Simulation summary

With HSE06 on r²SCAN geometries, we obtain for an O atom (bonded to 2 In and 1 Ga; 3.90 Å from the defect) at interstitial H (charge +1; as a hydroxyl; nearest metals Ga at 2.4 Å, In at 2.6 Å, Zn at 2.6 Å, Ga at 2.8 Å and In at 3.1 Å) in amorphous In-Ga-Zn oxide (In:Ga:Zn = 3:2:1) (remark: such values missed their lab check; a learned potential made the glass) a C_Q(¹⁷O) of 5.01 MHz.

Calculations on an O atom (bonded to 2 In and 1 Ga; 3.22 Å from the defect) at an O vacancy (charge +2; the missing O was bonded to 1 In and 2 Ga; nearest metals In at 2.0 Å, Ga at 2.6 Å, Ga at 2.7 Å, Zn at 3.1 Å and Zn at 3.3 Å) in amorphous In-Ga-Zn oxide (In:Ga:Zn = 2:1:1) with LAK on r²SCAN geometries (remark: such values missed their lab check; a learned potential made the glass) yield a C_Q(¹⁷O) of 5.69 MHz.

With transition-state theory on ωB97M-V//r²SCAN+rVV10, we obtain for the reaction SiMe3(NHSiMe3) → hmds* + H* (by N-H scission, opening one of the surface's Si-O bonds; SiMe3(NHSiMe3) = hexamethyldisilazane) on amorphous SiO2 with 4.1 OH per nm² (1.45 nm² cell, gas at 10 Pa) (remark: r2SCAN+rVV10 missed its lab check on sticking probabilities; one patch of a glass that a learned potential made; the adsorbed and transition states count from slightly different forms of the surface; the product can fall back, so it assumes a further step that takes 1 s; the slab has a lower form; with estimated vibrations) a common logarithm of the net per-site reaction rate in s⁻¹ at 150 °C, competition from other reactions ignored of -9.9, a common logarithm of the net per-site reaction rate in s⁻¹ at 250 °C, competition from other reactions ignored of -11.2, a common logarithm of the net per-site reaction rate in s⁻¹ at 350 °C, competition from other reactions ignored of -12.0 and a common logarithm of the net per-site reaction rate in s⁻¹ at 450 °C, competition from other reactions ignored of -12.6.

With optB88-vdW//rev-vdW-DF2, we obtain for splitting of chemisorbed AlClF into adsorbed AlF and a chlorine adatom on Al-terminated Al3Ta(110) (remark: the same calculation in rev-vdW-DF2 missed its lab check) an intrinsic activation energy of the surface step, from the adsorbed reactant of 0.72 eV.

With ωB97M-V//ωB97X-D3(BJ), we obtain for the gas-phase dissociation NbO(NH2)3⁺ → Nb(NH2)3⁺ + O (remark: not checked against measurements) a 0 K dissociation energy of 4.82 eV.

With scalar-relativistic CCSD(T), we obtain for an isolated neutral Br–La atom pair (lowest-energy electronic solution found, vs. two non-interacting atoms) (remark: not checked against measurements; less sure, as one determinant describes the pair poorly) an interaction energy at a separation of 1.4 Å of 54.89 eV.

Calculations on an O atom (bonded to 1 In, 1 Ga and 1 Zn; 3.40 Å from the defect) at interstitial H (charge -1; as a hydroxyl; nearest metals In at 2.6 Å, In at 2.7 Å, In at 2.9 Å, Ga at 3.1 Å and In at 3.3 Å) in low-density amorphous structure of InGaZnO4 at 5.53 grams per cubic centimetre with HSE06 on r²SCAN geometries (remark: such values missed their lab check; a learned potential made the glass; metals trap two of the electrons, and in HSE06 such forms are almost never as stable as charge +1) yield a C_Q(¹⁷O) of -5.33 MHz.

With DLPNO-CCSD(T)/CBS//B3LYP-D4 plus ωB97M-V/SMD solvation with no outer waters, we obtain for the aqueous equilibrium [Y(H2O)8]³⁺ + F⁻ ⇌ [YF(H2O)7]²⁺ + H2O (remark: the same calculation in ωB97M-V/SMD missed its lab check; the method's mean absolute error on like measurements is 9.5 log units) a log10 of the complex formation constant at 25 °C of 20.3.

Calculations on the aqueous cleavage of the Ge-N bond of Ge(OH)3-NHGeH3 (a cluster model of germanium oxynitride) by HF with H3O⁺ (associative mechanism, 3 additional explicit waters, preformed etchant complex at 1 mol/L) with ωB97M-V/C-PCM//B3LYP-D4 (remark: this method missed its lab check) yield a Gibbs free energy barrier at 25 °C (largest rise from the reactants or any preceding minimum) of 61.7 kJ/mol and a log10 of the reaction rate per bond in 1/s from the Eyring equation at 25 °C with the preassociated etchant complex at 1 M of 2.0.

Calculations on a proton bound to O at the 180° domain wall on (11-20) in R3c LiNbO3 (wall of Y type, charge +1, defect at (0.875, 0.25, 0.625) in the non-polar parent phase's rhombohedral cell, coverage of one defect per 82 Å² of wall) with r²SCAN on r²SCAN+rVV10 geometries (remark: not checked against measurements; uncorrected for its images' field, which can attract the wall) yield an E_bind (defect–wall, positive when attractive) of 0.042 eV and an absolute domain-to-domain energy difference of the defect of 0.000 eV.

Calculations on the gas-phase formation of MoO2(SiH3)Br and HBr from MoO2Br2 and SiH4 by silylation with ωB97X-D3(BJ) yield an activation entropy at 298 K and 1 bar relative to the separated reactants on the singlet surface of -129.8 J/(mol K) and a ZPVE term in the enthalpy barrier for the singlet channel with respect to infinitely separated reactants of -3.5 kJ/mol.

With harmonic transition-state theory on rev-vdW-DF2, we obtain for the decomposition of surface-bound SiH2N(CH3)2 to surface-bound N(CH3)2 and SiH2 on silicon-terminated Mo3Si(110) (remark: this method missed its lab check on barriers; further bonds break past the saddle) a log10 of the forward rate constant in s⁻¹ at 200 °C of 6.3, a log10 of the forward rate constant in s⁻¹ at 300 °C of 7.7, a log10 of the forward rate constant in s⁻¹ at 400 °C of 8.6 and a log10 of the backward rate constant in site⁻¹ s⁻¹ at 300 °C and unit coverages of 9.5.

With B3LYP-D4/C-PCM, we obtain for the first intermediate in the aqueous cleavage of the B-N bond of B(OH)2-NHB(NH2)2 (a cluster model of boron nitride) by HF with H3O⁺ (3 further explicit waters, etchant at 1 mol/L, its parts already together, associative path; at this point: adduct) an interatomic distance r(B-N) for the bond to the departing group of 1.509 Å, a B–F bond distance (new bond) of 1.449 Å and an angle θ between the newly formed bond and the bond to the leaving group (LG) of 112 deg.

Calculations on an isolated pair of neutral Cd and Hg atoms (lowest electronic state found, positive if the Hg end is positive) with scalar-relativistic r²SCAN yield a net electric dipole at a pair distance of 2.6 Å of 0.24 D, a net electric dipole at a pair distance of 2.8 Å of 0.18 D and a net electric dipole at a pair distance of 3 Å of 0.12 D.

With rev-vdW-DF2, we obtain for the reaction of adsorbed HI with adsorbed O to give adsorbed OH and adsorbed I on the Si-terminated (111) surface of CoSi2 (remark: not checked against measurements) a reaction energy for separately adsorbed reactants and products of -1.67 eV.

Calculations on CoAl (Pm-3m) ([111] tensile deformation with full transverse and shear relaxation) with RPBE yield a true tensile stress at 30% strain of 25.5 GPa and a true tensile stress at 32.5% strain of 24.9 GPa.

With r²SCAN-D4//rev-vdW-DF2, we obtain for the sublimation 1/2 Al2(NHtBu)2(NMe2)4(s) → AlC8H22N3(g) (2 formula units per primitive cell of the P21/c molecular crystal) (remark: the same calculation in rev-vdW-DF2 missed its lab check on differences between like compounds) a static-lattice sublimation energy of 186.8 kJ/mol and a ΔH_subl at 298 K (est., static energy less 2RT) of 181.9 kJ/mol.

Calculations on the reaction O-H* + Si(nPr)(OMe)3 → O-Si(nPr)(OMe)2* + MeOH (Si(nPr)(OMe)3 = trimethoxy(propyl)silane) on amorphous TiO2 surface bearing 4.1 OH groups per nm² (supercell area of 1.46 nm²) with HSE06-D3(BJ)//r²SCAN+rVV10 (remark: r2SCAN+rVV10 missed its lab check on barriers; one patch of a glass that a learned potential made; the saddle covers only part of the step; the saddle may be that of another motion) yield an activation barrier from the adsorbed state of 0.58 eV and a ΔE‡ relative to the separated reactants of -0.90 eV.

Calculations on a Hg dopant on a Ga site in GaN (spin magnetic moments of 1 and 0 μB in charge states 0 and -1, respectively) with r²SCAN + one-dimensional multiphonon theory with HSE06 coupling (remark: from an extrapolated curve; near or past the s-wave limit, so it only shows fast capture; such values missed their lab check badly, and real capture can be far faster) yield a direct non-radiative multiphonon capture cross-section for holes at 300 K, defect initially in charge state -1 of 1.9e-13 cm².

With BEEF-vdW + harmonic transition-state theory on rescaled rev-vdW-DF2 geometries and vibrations, we obtain for outward hopping of atomic N at the Mo(110) facet (most weakly bound atom of a 5.3 atoms/nm² N adlayer (3 per cell), the rest remaining adsorbed, from its most stable site at a depth of 2.15–4.3 Å to its most stable subsurface site within 2.15 Å of the surface) (remark: not checked against measurements) a rate constant at 200 °C expressed as log₁₀(k/s⁻¹) of -0.1, a rate constant at 300 °C expressed as log₁₀(k/s⁻¹) of 2.2 and a rate constant at 400 °C expressed as log₁₀(k/s⁻¹) of 3.8.

Calculations on the gas-phase reaction Al(CH3CH(CH3)O)(CH3)2 + Si(OH)(OSiH3)3 → Al(OSi(OSiH3)3)(CH3)2 + CH3CH(CH3)OH (second reactant: a molecular model of a lone silanol; surface modeled: silica) with ωB97X-D3(BJ) yield a r(Al–O) of the reacting bond in the first reactant of 1.70 Å, a Mayer bond order (MBO) of the reactive Al–O bond in the first reactant of 1.14, a Hirshfeld charge of Al in the first reactant of 0.61 e, a second reactant's reacting H–O bond length of 0.96 Å and a Mayer bond order (MBO) of the reactive H–O bond in the second reactant of 0.93.

With r²SCAN+rVV10, we obtain for polar orthorhombic (Pca21) ZrO2 with Ni on 3.12% of the cation sites and compensating vacancies on 1.56% of the O sites (σ = 0, single SQS configuration, Zr31NiO63) (remark: not checked against measurements) an a-axis lattice constant of 5.267 Å, a b lattice parameter of 5.057 Å and a c of 5.094 Å.

With r²SCAN + T-matrix and Boltzmann transport, we obtain for an interstitial As atom in AlN (charge state -1, free-carrier scattering neglected, defect concentration 1 × 10²⁰ cm⁻³, directionally averaged) (remark: this method missed its lab check on dopants that give free carriers; the defect's scattering is probably a little low; rough, as an atom is too loosely held to be harmonic) a κph at T = 200 K of 78.7 W/m-K, a κph at T = 400 K of 61.3 W/m-K and a κph at T = 600 K of 50.0 W/m-K.

Calculations on polar orthorhombic (Pca21) ZrO2 with Al on 6.25% of the cation sites and compensating vacancies on 1.56% of the O sites ((111) film, εxx = εyy = +1%, single SQS cell (Zr30Al2O63)) with LDA (remark: not checked against measurements) yield a mean static dielectric constant at fixed strain of 29.3, a static relative permittivity εr along the film normal at constant strain of 32.1, a direction-averaged optical permittivity of 5.37, a static dielectric tensor component ε11 at fixed strain, with 1 along the long axis a of 21.8, a b-axis static k value at fixed strain of 28.9 and an εcc(0) at fixed strain, c being the polar axis of 37.3.